First-principles data

At the r2SCAN level, Bi substituting for Sb in Cu5Sb in C2/m (1 in 6) shows a lattice constant a of 8.167 Å, a lattice constant b of 3.767 Å, a lattice constant c of 5.523 Å, a mean distance from the doped site to its 12 nearest neighbours of 2.790 Å and a change in volume per atom of 1.294 %.

At the vdW-DF3-opt2 level, the (100) face of Ag₂Au₂Sr in I4/mmm, no. 139 (6.2 Å film) (remark: doubtful) shows a density of states within about 0.2 eV of the Fermi level of 0.371 states/eV per atom.

At the SevenNet-l3i5 (machine-learned potential) level, Np₂SO in P4/mmm, no. 123 shows an elastic Debye temperature of 230.7 K.

According to PET-OMat-S (machine-learned potential), SnCd₂GeAs₄ in I-42m, no. 121 has a shear modulus (Hill average) of 20.87 GPa, a Young's modulus (Hill average) of 54.85 GPa, an elastic constant C11 of 66.75 GPa, an elastic constant C12 of 40.91 GPa, an elastic constant C13 of 38.95 GPa and an elastic constant C33 of 70.70 GPa.

According to vdW-DF3-opt1, the (100) surface of La4CoTe2 in I4/mmm (12.1 Å film) has a density of states within about 0.2 eV of the Fermi level of 1.150 states/eV per atom.

At the HISS level, the (101) face of Cu₄PdPt₅ in P4/mmm, no. 123 (10.8 Å film) (remark: doubtful) shows a density of states within about 0.2 eV of the Fermi level of 0.489 states/eV per atom.

According to LDA, Cu3NiO4 in Fmmm has a net magnetic moment of 0.00 μB/atom.

According to r2SCAN, the (11-20) surface of Co4Pt2Cu in R-3m (5.2 Å film) (remark: doubtful: it includes the strain energy of another functional's geometry) has a surface energy of 1.96 J/m2.

At the DD-r2SCANH level, Se_S in Al₂SiS in I-42d, no. 122 (10% Se) shows a calculated widest gap near the Fermi level of 1.941 eV and a calculated gap between filled and empty levels of 1.941 eV.

At the PET-OMAD-S (machine-learned potential) level, Zn₃RhIr₂Y₃ in P-62m, no. 189 shows an elastic constant C44 of 53.54 GPa and a Poisson's ratio (Hill average) of 0.339.

According to MACE-MPA-0 (machine-learned potential), the (11-20) surface of BaSrO2 in P-6m2 (3.6 Å film) has a surface energy of 0.38 J/m2.

According to PET-MAD-S 1.6 (machine-learned potential), Al₃Cu₇Ru₂ in P3m1, no. 156 has a formation energy of -0.16 eV/atom.